DFT results

hexagonal LiI; vdW-DF-cx; lowest zone-centre optic mode frequency (negative when imaginary): 24.71 cm⁻¹
NaMg2Ta3O10 (P4/mmm); DFT-PBE; lowest zone-centre optic mode frequency (negative when imaginary): -175.6 cm⁻¹
MgZnO2 (R3m); DFT-r2SCAN; lowest zone-centre optic mode frequency (negative when imaginary): 120.9 cm⁻¹; average high-frequency dielectric constant: 3.475; n_avg (long-wavelength limit, mean over directions): 1.864
TiWPtAl (P4mm); SevenNet-l3i5 (machine-learned potential); lowest zone-centre optic mode frequency (negative when imaginary): 107.7 cm⁻¹
GeSi3 (P3m1), +2% biaxial strain in the (10-10) plane, other dimensions held; GFN1-xTB (tight binding); lowest zone-centre optic mode frequency (negative when imaginary): 82.57 cm⁻¹
Ca3AlN3 (P4/mmm); MACE-MPA-0 (machine-learned potential); lowest zone-centre optic mode frequency (negative when imaginary): 105.5 cm⁻¹
marcasite-type RuAs2 (Pnnm), uniaxial strain ε = +1.5% along [010]; WC; lowest zone-centre optic mode frequency (negative when imaginary): 124.0 cm⁻¹
HfZr2VO8 (Pmm2); PET-OMat-S (machine-learned potential); lowest zone-centre optic mode frequency (negative when imaginary): -101.7 cm⁻¹
TaRuRhCo (Pmmm); PET-OMat-S (machine-learned potential); lowest zone-centre optic mode frequency (negative when imaginary): 127.1 cm⁻¹
CdHgSe2 (R3m); PET-OMat-S (machine-learned potential); lowest zone-centre optic mode frequency (negative when imaginary): 26.78 cm⁻¹
InYAlN3 (P21); DFT-PBEsol; lowest zone-centre optic mode frequency (negative when imaginary): 114.4 cm⁻¹
PdFeCoNi (Pmm2); MACE-MPA-0 (machine-learned potential); lowest zone-centre optic mode frequency (negative when imaginary): 115.9 cm⁻¹